DFT results

SnZnTe$_{2}$, neutral Te-site vacancy (V$_{\mathrm{Te}}$) (next to 3 Zn) in a sheet, cell size N$_{atoms}$ = 36
functional: r2SCAN
remark: doubtful
IP: 4.8 eV